{"compound": "PAsO4", "space_group": "Pnma", "system": "-0.8% (001) biaxial strain", "method": "PBE+rVV10L", "hole effective mass (harmonic mean over directions) [m0]": 2.802}
{"compound": "AlBN2", "space_group": "R3m", "system": "+2% (0001) biaxial strain", "method": "WC", "hole effective mass (harmonic mean over directions) [m0]": 0.636}
{"compound": "Pb2ZrTiO6", "space_group": "Amm2", "system": "-1% axial strain in the [100] direction", "method": "DFT (LDA)", "remark": "doubtful", "hole effective mass (harmonic mean over directions) [m0]": 0.531}
{"compound": "clinoenstatite (MgSiO3)", "space_group": "P21/c", "method": "DFT-PBE", "hole effective mass (harmonic mean over directions) [m0]": 6.910}
{"compound": "ScGa2AlO6", "space_group": "R3", "system": "-2.4% uniaxial strain along [0001]", "method": "DFT-PBEsol", "remark": "doubtful", "hole effective mass (harmonic mean over directions) [m0]": 1.125}
{"compound": "Na2Si2O5", "space_group": "Ccc2", "system": "+1% biaxial strain in the (001) plane", "method": "DFT-r2SCAN", "remark": "doubtful", "hole effective mass (harmonic mean over directions) [m0]": 3.853}
{"compound": "YIn2Al2N5", "space_group": "Cm", "system": "+1% axial strain in the [010] direction", "method": "RPBE", "hole effective mass (harmonic mean over directions) [m0]": 1.853}
{"compound": "CuScCl2Br2", "space_group": "Cm", "method": "PBE+D3(BJ)", "remark": "doubtful", "hole effective mass (harmonic mean over directions) [m0]": 2.190}
{"compound": "Li2Mg2CS", "space_group": "P4mm", "method": "DFT-PBEsol", "remark": "doubtful", "hole effective mass (harmonic mean over directions) [m0]": 1.589}
{"compound": "sinoite (Si2N2O)", "system": "ε_biax = +3% in the (100) plane, all other strains zero", "method": "DFT-r2SCAN", "hole effective mass (harmonic mean over directions) [m0]": 2.282}
{"compound": "In3AlP3As", "space_group": "R3m", "method": "DFT-PBE", "hole effective mass (harmonic mean over directions) [m0]": 0.160}
{"compound": "W2Mo2Te5SSe2", "space_group": "Cm", "system": "+2.4% (100) biaxial strain", "method": "SCAN", "hole effective mass (harmonic mean over directions) [m0]": 1.088}
{"compound": "Ga4HfGeSi2O14", "space_group": "Cm", "method": "DFT-PBEsol", "remark": "doubtful", "hole effective mass (harmonic mean over directions) [m0]": 1.864}
{"compound": "Mg3Zn3S5Se", "space_group": "P3m1", "method": "GLLB-SC", "hole effective mass (harmonic mean over directions) [m0]": 0.483}
{"compound": "Mo2Se3Te", "space_group": "P3m1", "method": "PBE+D3(BJ)", "hole effective mass (harmonic mean over directions) [m0]": 1.329}
{"compound": "ScInSi2O7", "space_group": "C2", "system": "ε_biax = +2% in the (010) plane, all other strains zero", "method": "DFT-PBE", "remark": "doubtful", "hole effective mass (harmonic mean over directions) [m0]": 2.453}
{"compound": "Cs2SnBr3I3", "space_group": "Fmm2", "method": "DFT-PBEsol", "remark": "doubtful: the gap is so narrow that the bands may be inverted", "hole effective mass (harmonic mean over directions) [m0]": 0.628}
{"compound": "WMoS3Se", "space_group": "Cm", "system": "ε_biax = +1.5% in the (100) plane, all other strains zero", "method": "PBE+D3(BJ)", "hole effective mass (harmonic mean over directions) [m0]": 0.702, "strain energy [meV/atom]": 6.511, "⟨σ∥⟩ (tension positive) [GPa]": 3.953}
{"compound": "GeSi4C5", "space_group": "I-4m2", "method": "GFN1-xTB (tight binding)", "remark": "doubtful", "hole effective mass (harmonic mean over directions) [m0]": 0.689}
{"compound": "SnSi4C5", "space_group": "R3m", "method": "DFT-PBEsol", "hole effective mass (harmonic mean over directions) [m0]": 0.608}
{"compound": "2H-MoTe2", "system": "pressure: 1 GPa", "method": "LDA (VWN)", "hole effective mass (harmonic mean over directions) [m0]": 1.457}
{"compound": "InGa3O6", "space_group": "Cm", "method": "rSCAN", "hole effective mass (harmonic mean over directions) [m0]": 3.192}
{"compound": "HfZr3O8", "space_group": "Cmmm", "method": "DFT-PBEsol", "remark": "doubtful", "hole effective mass (harmonic mean over directions) [m0]": 0.701}
{"compound": "Pb2HfTiO6", "space_group": "P4mm", "method": "DFT-PBE", "hole effective mass (harmonic mean over directions) [m0]": 0.556}